Computed values

| Formula | System | Theory | Remark | Result |
|---|---|---|---|---|
| amorphous HfO2 with no terminating surface groups | reaction Ru(tmm)(CO)3 → RuC7H6O3* (in which its C bonds to the surface's O; Ru(tmm)(CO)3 = tricarbonyl(trimethylenemethane)ruthenium), surface cell area 1.19 nm², p = 10 Pa | transition-state theory on r2SCAN+rVV10 | this method missed its lab check on sticking probabilities; one patch of a glass that a learned potential made; the adsorbed molecule has a nearly broken bond; the product can fall back, so it assumes a further step that takes 1 s | log10(net TOF / s⁻¹) at 150 °C, without competing reactions 1.6; log10(net TOF / s⁻¹) at 250 °C, without competing reactions -1.5; log10(net TOF / s⁻¹) at 350 °C, without competing reactions -3.7; log10(net TOF / s⁻¹) at 450 °C, without competing reactions -5.3 |
| clean Cu(111) surface | reaction HfCl4 → HfCl3* + Cl* at a full inhibitor layer of diethyl disulfide (bound by Et2S2 → 2 C2H5S*; 2.7 per nm²), less one molecule per cell,, A = 1.48 nm² per cell | r2SCAN+rVV10 | not checked against measurements; the inhibitors move aside, over an unknown barrier; the reference layer relaxed to a lower form | saddle-point energy relative to the isolated reactants -1.48 eV; E_TS − E_IS, with the adsorbed state as initial state (IS) 0.31 eV; transition-state energy difference between the inhibited and uninhibited surfaces (inhibited − uninhibited, each at its best site) -0.37 eV; E(adsorbed products) − E(separated reactants) -1.91 eV |
| TiN (100), bare | bis(cyclopentadienyl)nickel adsorbed, A = 1.16 nm² per cell | r2SCAN+rVV10 | the adsorbed molecule has a nearly broken bond | Δμ per cell on adsorption (positive for positive end outward) -0.63 e Å; work function change upon adsorption 0.95 eV; ZPE correction to E_ads -0.05 eV; harmonic adsorption entropy at 250 °C and 1 bar -170 J/(mol K) |
| (2×1)-reconstructed Si0.5Ge0.5(100) with each dimer atom capped by one H | reaction Ge-H* + Hf(NEtMe)4 → Ge-Hf(NEtMe)3* + HNEtMe (Hf(NEtMe)4 = tetrakis(ethylmethylamido)hafnium), A = 1.22 nm² per cell | optB88-vdW//r2SCAN+rVV10 | not checked against measurements; one random arrangement of the alloy | E(adsorbed products) − E(separated reactants) -1.29 eV; ΔE_r for non-interacting reactants going to non-interacting products -0.62 eV; desorption energy E_des of the gas-phase product 0.67 eV |
| Ge(100) (2×1) reconstructed surface with every dimer atom capped by one H | reaction Ge-H* + SiHCl3 → Ge-SiHCl2* + HCl, A = 1.28 nm² per cell | ωB97M-V//r2SCAN+rVV10 | not checked against measurements | E(adsorbed products) − E(separated reactants) 0.14 eV; ΔE_r for non-interacting reactants going to non-interacting products 0.39 eV; desorption energy E_des of the gas-phase product 0.24 eV |
| amorphous SiO2 with 4.1 OH per nm² | H2O adsorbed on a full inhibitor layer of (dimethylamino)dimethyl(octyl)silane (bound by SiMe2(nOct)(NMe2) + H* → SiC10H23* + C2H7N; 2.8 per nm²), 1.45 nm² cell | transition-state theory on ωB97M-V//r2SCAN+rVV10 | r2SCAN+rVV10 missed its lab check on layers' densities and losses; one patch of a glass that a learned potential made; the reference surface relaxed to a lower form; the slab has a lower form | Arrhenius activation energy of molecular desorption at 250 °C 0.27 eV; lg(k_des/s⁻¹), molecular desorption, T = 150 °C 11.6; lg(k_des/s⁻¹), molecular desorption, T = 250 °C 12.3; lg(k_des/s⁻¹), molecular desorption, T = 350 °C 12.7; lg(k_des/s⁻¹), molecular desorption, T = 450 °C 13.0 |
| clean W(110) surface | HfCl4 adsorbed on a full inhibitor layer of aniline (bound by aniline → C6H6N* + ½ H2; 2.7 per nm²), less one molecule per cell,, surface cell area 1.48 nm², p = 10 Pa | transition-state theory on rev-vdW-DF2//r2SCAN+rVV10 | not checked against measurements; with estimated vibrations | log₁₀ of the equilibrium fractional surface coverage of the undissociated molecule at 250 °C, reactions excluded 0.0 |
| Cu2O(100) with 5.6 bridging OH per nm² (a model of copper's native oxide), carrying the product of O-H* + RuCpEt(CO)2 → O-RuEt(CO)2* + CpH | reaction RuEt(CO)2* + H2 → RuH(CO)2* + C2H6, A = 1.43 nm² per cell | rev-vdW-DF2//r2SCAN+rVV10 | not checked against measurements; the precursor's own reaction is doubtful | ΔE_r for non-interacting reactants going to non-interacting products 0.57 eV; overall reaction energy, separated reactants to separated products (annealed surface) -0.45 eV |